At the transition-state theory on rev-vdW-DF2//r2SCAN+rVV10 level, the reaction Ru(tmm)(CO)3 → Ru(tmm)(CO)2* + CO (Ru(tmm)(CO)3 = tricarbonyl(trimethylenemethane)ruthenium) at a full inhibitor layer of HCOOH (bound by HCOOH + OH* → CHO2* + H2O; 4.1 per nm²), less one molecule per cell, on a-SiO2 with a surface OH coverage of 4.1 per nm² (1.45 nm² surface unit cell, gas-phase pressure of 10 Pa) (remark: not checked against measurements; one patch of a glass that a learned potential made; the slab has a lower form; with estimated vibrations) shows a log10 of the rate constant from the adsorbed state in s⁻¹ at 250 °C of -5.7. At the r2SCAN with semicore states level, a Zn atom (bonded to 5 O at 1.92 to 2.23 Å) in underdense amorphous InGaZnO4 of density 5.53 g/cm³ (no defects, quench #2) (remark: such values missed their lab check; a learned potential made the glass) shows a zinc-67 quadrupolar coupling C_Q of -28.1 MHz.